Simulation summary

Q: What does HSE06 hybrid DFT give for AlVAs$_{2}$O$_{6}$ [R3, no. 146]?
A: The calculated energy band gap is 3.12 eV.

Task: estimate the HSE06 hybrid DFT result for Li7I8 [C2].
Answer: calculated energy band gap 2.84 eV

Task: estimate the HSE06 hybrid DFT result for HgGe$_{2}$(BO$_{3}$)$_{2}$ [P2$_{1}$/c, no. 14].
Answer: calculated energy band gap 4.23 eV

Q: What does r2SCAN meta-GGA give for Cs4MgZn5Te8 [P-42m]?
A: The calculated energy band gap is 1.64 eV.

Task: estimate the r2SCAN meta-GGA result for HgAl$_{2}$SiSb$_{4}$ [I-4, no. 82].
Answer: calculated energy band gap 0.48 eV

Task: estimate the r2SCAN0 result for K$_{2}$Hf$_{3}$O$_{6}$(O$_{2}$) [P2$_{1}$/m, no. 11].
Answer: calculated energy band gap 6.03 eV

Q: What does HSE06 hybrid DFT give for Na$_{2}$PdV$_{2}$O$_{7}$ [C2/c, no. 15]?
A: The calculated energy band gap is 2.59 eV.

Task: estimate the r2SCAN meta-GGA result for HfZrN$_{2}$ [P6$_{3}$/mmc, no. 194] (non-spin-polarized).
Answer: calculated energy band gap 0.00 eV